DFT results

r2SCAN+rVV10 run on SiO2(101) (α-cristobalite, 4.9 single silanols/nm²), band of the rock of CH3 bonded to C (mixed with the Hf-N stretch of N bonded to two C and Hf; symmetric N-C stretch of CH2 bonded to C and N; the 5th highest in wavenumber of 7 such; one mode per cell) at the reacting site after the step O-H* + Hf(NEt2)4 → O-Hf(NEt2)3* + HNEt2, computational cell 1.6 nm² in area (remark: the product may have lower forms) finished: proportion of the band due to the named motion = 29 %
r2SCAN+rVV10 run on a-InGaZnO4 with 6.9 surface OH sites per nm², band of the bend of OH bonded to Al and In (the lower in wavenumber of 2 such; one mode per cell) at the reacting site after the step O-AlCl2* + H2O → O-AlCl(OH)* + HCl (earlier: AlCl3 monomer binds at O-H and loses Cl as HCl), computational cell 1.2 nm² in area (remark: one small patch, and a learned potential made the glass; noisy force constants; the product may have lower forms) finished: proportion of the band due to the named motion = 59 %